[r²SCAN+rVV10] a free-standing (010) film of 6 cation layers cut from polar orthorhombic (Pca21) HfO2, polar axis c, 2×1 cell, bare, doped with 1 Si for Hf per 53 Å² cell, dopants in the outermost cation layer at the face with the higher vacuum level before doping (remark: not checked against measurements): mean effective coordination number of Si = 3.9, mean bond length of Si = 1.639 Å, mean Bader charge of Si = 3.21 e, mean change in the bond vectors far from the dopants = 0.01 Å
[r²SCAN+rVV10] a free-standing (-111) film of 6 cation layers cut from monoclinic (P21/c) ZrO2, 2×1 cell, bare, doped with 1 Si for Zr per 89 Å² cell, dopants in the middle layers (remark: not checked against measurements): mean effective coordination number of Si = 4.0, mean bond length of Si = 1.672 Å, mean Bader charge of Si = 3.19 e, mean change in the bond vectors far from the dopants = 0.06 Å
[r²SCAN+rVV10] freestanding anatase (I41/amd) TiO₂ (101) slab with 6 cation layers, 1 Si (on Ti) per 39 Å² 2×1 cell, clean faces, dopants in the first cation layer (remark: not checked against measurements): mean effective coordination number of Si = 4.7, mean bond length of Si = 1.737 Å, mean Bader charge of Si = 3.20 e, mean change in the bond vectors far from the dopants = 0.00 Å